| Formula | Space group | Case | measured | Functional | r2SCAN BTE lattice thermal conductivity along c at 300 K [W/(m K)] |
|---|---|---|---|---|---|
| Hg2BeTe3 | Cc | temperature: 300 | - | r²SCAN+rVV10 | 0.74 |
| Tl2AgGa3Al4S12 | P2_1 | temperature: 300 | - | DFT-r2SCAN | 0.36 |
| Pb2Hf7O16 | R-3 | temperature: 300 | - | DFT-r2SCAN | 2.48 |
| Th3P4-type Th3As4 | - | temperature: 300 | thermal conductivity = 5.44 W/(m K) | DFT-r2SCAN | 3.30 |